MnCoBi2O6 (R3) by DFT-r2SCAN → maximum on-site magnetic moment 2.58 Bohr magnetons, saturation magnetization 0.00 T, energy advantage of parallel spin alignment over the best alternative arrangement -7 meV per magnetic atom